DFT results

carbon dioxide in C2, biaxial ε∥ = -1%, (001) plane by HSE06+BSE → binding energy of the lowest direct exciton 1.674 eV, energy of the lowest bright exciton 8.470 eV, refractive index at 589 nm with excitons 1.696 [measured: unstrained CO2 (cubic): refractive index = 1.4 (at 589 nm, solid CO2)]
GaCl3 in P-1 by G0W0+BSE → binding energy of the lowest direct exciton 1.661 eV, energy of the lowest bright exciton 5.785 eV, refractive index at 589 nm with excitons 1.703
RbTaF6 in Fm-3m, +3% uniaxial strain along [111], other dimensions held by G0W0+BSE → binding energy of the lowest direct exciton 4.972 eV, energy of the lowest bright exciton 7.108 eV, refractive index at 589 nm with excitons 1.317
orthorhombic silicon disulfide, under +5.4% shear between [100] and [010] by HSE06+BSE → binding energy of the lowest direct exciton 0.971 eV, refractive index at 589 nm with excitons 2.234
SiSO in I212121 by HSE06+BSE → binding energy of the lowest direct exciton 0.701 eV, refractive index at 589 nm with excitons 2.045
AgB2LiO4 in I-4 by HSE06+BSE → binding energy of the lowest direct exciton 1.034 eV, energy of the lowest bright exciton 4.177 eV, refractive index at 589 nm with excitons 1.849
Br4Cl2HfRb2 in C2/m by HSE06+BSE → binding energy of the lowest direct exciton 1.506 eV, energy of the lowest bright exciton 3.103 eV, refractive index at 589 nm with excitons 1.966
TlSbF6 in C2/m, -1% biaxial strain in the (001) plane by HSE06+BSE → binding energy of the lowest direct exciton 2.417 eV, energy of the lowest bright exciton 3.577 eV, refractive index at 589 nm with excitons 1.726
CaMoO4 in Cmcm by G0W0+BSE → binding energy of the lowest direct exciton 1.851 eV, energy of the lowest bright exciton 4.775 eV, refractive index at 589 nm with excitons 1.904 [measured: CaMoO4 (powellite, tetragonal, I41/a): refractive index = 1.974 (at 589 nm)]
ordered Sc0.25Al0.75N in P3m1 by G0W0+BSE → binding energy of the lowest direct exciton 0.449 eV, energy of the lowest bright exciton 3.983 eV, refractive index at 589 nm with excitons 2.261
silver indium bismuth chloride Ag2InBiCl6 in R3 by HSE06+BSE → binding energy of the lowest direct exciton 0.717 eV, energy of the lowest bright exciton 3.047 eV, refractive index at 589 nm with excitons 2.332
Rb2MgCdF6 in Fm-3m by HSE06+BSE → binding energy of the lowest direct exciton 1.653 eV, refractive index at 589 nm with excitons 1.556
Cl3Te in Cm by HSE06+BSE → binding energy of the lowest direct exciton 1.428 eV, energy of the lowest bright exciton 2.571 eV
NOP in Cc, biaxial ε∥ = +2%, (001) plane by HSE06+BSE → binding energy of the lowest direct exciton 1.526 eV, energy of the lowest bright exciton 5.827 eV, refractive index at 589 nm with excitons 1.862
KRb2VO4 in I-42m, at 2.5 GPa by HSE06+BSE → binding energy of the lowest direct exciton 2.728 eV, energy of the lowest bright exciton 3.295 eV, refractive index at 589 nm with excitons 1.789
Ba2AlNbO6 in Fm-3m, at 3 GPa by HSE06+BSE → binding energy of the lowest direct exciton 0.775 eV, refractive index at 589 nm with excitons 2.263
F4O2Rb2Te in I4/m, uniaxial strain ∥ [001]: -0.8% by HSE06+BSE → binding energy of the lowest direct exciton 3.180 eV, energy of the lowest bright exciton 2.743 eV
AsInS4 in I-4, keeping the InPS4 lattice by HSE06+BSE → binding energy of the lowest direct exciton 0.614 eV, energy of the lowest bright exciton 3.133 eV, refractive index at 589 nm with excitons 2.634
F6NO2P in Cmmm, external pressure of 1.5 GPa by HSE06+BSE → binding energy of the lowest direct exciton 2.915 eV, energy of the lowest bright exciton 3.976 eV, refractive index at 589 nm with excitons 1.468
Al4CO4 in I-4 by G0W0+BSE → binding energy of the lowest direct exciton 0.525 eV, energy of the lowest bright exciton 5.721 eV, refractive index at 589 nm with excitons 1.810 [measured: Al4CO4 (orthorhombic): refractive index = 1.985 (at 589 nm, least principal value)]
potassium aluminate in P-3m1 by HSE06+BSE → binding energy of the lowest direct exciton 0.710 eV, energy of the lowest bright exciton 5.800 eV, refractive index at 589 nm with excitons 1.790 [measured: KAlO2 (cubic, Fd-3m): refractive index = 1.603 (single crystal, at 589 nm)]
SrPbF6 in R-3, +4.5% shear strain between [1-100] and [11-20] by HSE06+BSE → binding energy of the lowest direct exciton 3.311 eV, energy of the lowest bright exciton 3.416 eV, refractive index at 589 nm with excitons 1.529
Ba3Hf2O7 in I4/mmm by HSE06+BSE → binding energy of the lowest direct exciton 0.487 eV, refractive index at 589 nm with excitons 2.052
C3FLa2NaO9 in P-6m2 by HSE06+BSE (remark: doubtful) → binding energy of the lowest direct exciton 1.412 eV, energy of the lowest bright exciton 5.258 eV, refractive index at 589 nm with excitons 1.757
F8SiSr2 in C2/m, [001] axis strained by +3%, remaining dimensions unchanged by HSE06+BSE → binding energy of the lowest direct exciton 1.527 eV, refractive index at 589 nm with excitons 1.492
B3Ca5FO9 in Cm by HSE06+BSE → binding energy of the lowest direct exciton 0.826 eV, refractive index at 589 nm with excitons 1.746
silver tetracyanoborate in P-43m by HSE06+BSE → binding energy of the lowest direct exciton 1.909 eV, energy of the lowest bright exciton 4.273 eV, refractive index at 589 nm with excitons 1.733
potassium niobate in Amm2, biaxial ε∥ = -1.2%, (001) plane by HSE06+BSE → binding energy of the lowest direct exciton 0.391 eV, energy of the lowest bright exciton 4.000 eV, refractive index at 589 nm with excitons 2.340 [measured: unstrained KNbO3 (Amm2): refractive index = 2.21 (single crystal)]
sodium potassium oxide NaKO in R3m by HSE06+BSE → binding energy of the lowest direct exciton 0.681 eV, energy of the lowest bright exciton 2.288 eV
RbIF6 in R-3m by HSE06+BSE → binding energy of the lowest direct exciton 2.309 eV, energy of the lowest bright exciton 2.961 eV, refractive index at 589 nm with excitons 1.726
Y2Zr2O7 in C2/m by HSE06+BSE → binding energy of the lowest direct exciton 0.701 eV, refractive index at 589 nm with excitons 2.007
LaHfNO2 in I212121 by HSE06+BSE (remark: doubtful) → binding energy of the lowest direct exciton 0.368 eV, energy of the lowest bright exciton 3.111 eV, refractive index at 589 nm with excitons 2.542